First-principles data

crystal	space group	system	method	E_f [eV]
In8 S1 Se7	#156	neutral selenium monovacancy (V_Se) (site 2 of 7), 48-atom simulation cell, with respect to the elemental phases	r2SCAN+D3(BJ)	2.65
Bi1 Pd2 Sr1	#166	neutral interstitial palladium (Pd_i), 32-atom simulation cell, with respect to the elemental phases	r²SCAN	-0.17